Compound, Space group, System, Functional, Volume [Å^3/atom]
HgZn₂S₃, P3m1, +0.5% biaxial strain parallel to (0001), PET-MAD-S 1.6 (machine-learned potential), 22